Computed values

RhCu4Al5, (110) film, about 9 Å thick ({310} on the underlying cubic axes), with Ni for the outermost Cu | HSEsol | mean density of states in a window of roughly ±0.2 eV centred on EF 0.326 states/eV per atom
orthorhombic PtZr2Si2 (100) (#71), 7.6 Å thick film | r²SCAN | mean density of states in a window of roughly ±0.2 eV centred on EF 0.685 states/eV per atom